CuZn (110) in contact with LaAlO3 (10−10) was studied in r²SCAN+rVV10 (remark: this method failed a lab check: a work of adhesion's change between two substrates), where its work of separation equals 0.79 J/m², its work of adhesion (at most twice the metal's surface energy) equals 0.79 J/m² and its contact angle equals 121 degrees.